Simulation summary

Crystal	Symmetry	Theory	Shear modulus G [GPa]	Young's modulus [GPa]
orthorhombic Mg$_2$OS	Pmmn, orthorhombic	r²SCAN	64	158